Simulation summary

Within RPBE on r2SCAN geometries, Ti-site Pt in amorphous Ti38B25N37 (mean over sites) (remark: not checked against measurements; a learned potential made the glass; some hops differ from the host atom's; sites were chosen for an easy hop of the host's atom) is found to have a binding energy to a neighboring Ti vacancy (positive = attractive) of -0.22 eV and a vacancy-mechanism activation energy referenced to Ti self-diffusion, ΔEm − Eb with Eb positive for attraction of 0.14 eV. Within PBEsol on r2SCAN geometries, Be on Ti's site in amorphous Ti42Si8N50 (mean over sites) (remark: not checked against measurements; a learned potential made the glass; only 2 sites gave a value; sites were chosen for an easy hop of the host's atom) is found to have a binding energy to a neighboring Ti vacancy (positive = attractive) of 0.11 eV and an energy barrier for hopping into an adjacent Ti vacancy of 0.43 eV. Ti-site Mg in amorphous TiB2 (mean over sites) was studied in RPBE on r2SCAN geometries (remark: not checked against measurements; a learned potential made the glass; sites were chosen for an easy hop of the host's atom), where its binding energy to a neighboring Ti vacancy (positive = attractive) equals 0.14 eV. Within r²SCAN, Ge on Ti's site in amorphous Ru50Ti50 (mean over sites) (remark: not checked against measurements; a learned potential made the glass; only 1 site gave a value; sites were chosen for an easy hop of the host's atom) is found to have a binding energy to a neighboring Ti vacancy (positive = attractive) of 0.27 eV and an energy barrier for hopping into an adjacent Ti vacancy of 0.99 eV. Within RPBE on r2SCAN geometries, Ti-site Sb in amorphous Ti38B25N37 (mean over sites) (remark: not checked against measurements; a learned potential made the glass; some hops differ from the host atom's; sites were chosen for an easy hop of the host's atom) is found to have a binding energy to a neighboring Ti vacancy (positive = attractive) of 0.59 eV and a vacancy-mechanism activation energy referenced to Ti self-diffusion, ΔEm − Eb with Eb positive for attraction of -0.92 eV. Ti-site Bi in amorphous Ti35Al15N50 (mean over sites) was studied in r²SCAN (remark: not checked against measurements; a learned potential made the glass; some hops don't start from their lowest state; some hops differ from the host atom's; only 1 site gave a value; sites were chosen for an easy hop of the host's atom), where its binding energy to a neighboring Ti vacancy (positive = attractive) equals 0.56 eV and its vacancy-mechanism activation energy referenced to Ti self-diffusion, ΔEm − Eb with Eb positive for attraction equals -1.11 eV. Within RPBE on r2SCAN geometries, Ti-site Zn in amorphous Ti42C17N41 (mean over sites) (remark: not checked against measurements; a learned potential made the glass; some hops differ from the host atom's; sites were chosen for an easy hop of the host's atom) is found to have a binding energy to a neighboring Ti vacancy (positive = attractive) of 0.22 eV. Within r²SCAN, Ti-site P in amorphous Ti35Al15N50 (mean over sites) (remark: not checked against measurements; a learned potential made the glass; some hops don't start from their lowest state; some hops differ from the host atom's; only 2 sites gave a value; sites were chosen for an easy hop of the host's atom) is found to have a binding energy to a neighboring Ti vacancy (positive = attractive) of 0.04 eV and a vacancy-mechanism activation energy referenced to Ti self-diffusion, ΔEm − Eb with Eb positive for attraction of -0.16 eV.